We ran HSEsol on the (10-10) surface of Y3CuGa2Al3 (P-62m) (17.9 Å film) and found that its density of states within about 0.2 eV of the Fermi level is 0.320 states/eV per atom.
When NbOBrI2 (C2, No. 5) is calculated with rVV10, the shear modulus (Hill average) is 11.57 GPa, the Young's modulus (Hill average) is 29.24 GPa and the Poisson's ratio (Hill average) is 0.263.
We ran HSE06 on CuS2 (R-3m) (remark: doubtful: it includes the strain energy of another functional's geometry) and found that its formation energy is -0.06 eV per atom.
We ran optB88-vdW on the (11-20) surface of YAuSi (P63mc) (8.5 Å film) and found that its work function is 3.73 eV.
We ran MACE-MPA-0 (machine-learned potential) on the (100) surface of Nb7Mo (I4/mmm) (9.2 Å film) and found that its surface energy is 2.14 J/m².
We ran r2SCAN on Pt substituting for W in SrWO4 (C2/c, No. 15) (1 of 4 replaced) and found that its substitution energy is 11.10 eV.
We ran r2SCAN on Ca substituting for La in La4Sn3 (I-43d, No. 220) (doped with 12.5% calcium) and found that its lattice constant a is 9.820 Å, its mean distance from the doped site to its 9 nearest neighbours is 3.536 Å and its change in volume per atom is -0.836 %.
When CoIn2 (I4/mcm, No. 140) is calculated with r2SCAN, the density of states within about 0.2 eV of the Fermi level is 0.685 states/eV per atom.
When a neutral vacancy on the Ca sublattice in Ca2Rh3Zn (R-3m, No. 166) (supercell size: 24 atoms, reference: pure elements) is calculated with HSE06 (remark: doubtful: it includes the strain energy of another functional's geometry), the formation energy is 2.65 eV.
When TiNi2Cu (P4/mmm) is calculated with vdW-DF3-opt1, the computed band gap is 0.00 eV.
When Sn substituting for Al in NiAl2O4 spinel (1 of 16 replaced) is calculated with r2SCAN+rVV10 (remark: doubtful: it includes the strain energy of another functional's geometry), the substitution energy is 1.24 eV.
When Sn substituting for As in AsP3 (Cm) (1 in 12) is calculated with r2SCAN+D3(BJ), the substitution energy is 0.26 eV.
We ran HSE06 on Na substituting for Sr in SrRuIr2Ga4 (R-3m) (1 in 4) and found that its density of states within about 0.4 eV of the Fermi level is 0.317 states/eV per atom.
We ran optPBE-vdW on Nb substituting for Al in RuAl2 (I4/mmm, No. 139) (1 of 18 replaced) and found that its substitution energy is 1.61 eV.
When a two-dimensional (2D) nanosheet of Bi2STeI2 (Pm, No. 6) (number of layers: 2) is calculated with LDA (remark: doubtful), the electron affinity is 5.42 eV.
We ran PBEsol on Hf2AgCu (P4mm, No. 99) and found that its lowest optical phonon at the zone centre (negative if imaginary) is 116.2 cm⁻¹.